{"compound": "cobalt (Co)", "space_group": "P6_3/mmc", "system": "step running along the [0001] direction on the (10-10) facet, unreconstructed, terrace ending in a close pair of planes, one layer high, from the vicinal (4-1-30) surface with terraces 8.6 Å wide, second lowest-energy edge termination in PBEsol, whose least coordinated atom is Co with 5 neighbours", "method": "GGA-PBEsol", "step relaxation energy per period (unrelaxed minus relaxed) [meV]": 131, "number of missing neighbors within 2.92 Å per step period, in excess of those of the terraces": 5, "period along the step edge [Å]": 3.96, "h_step [Å]": 2.13}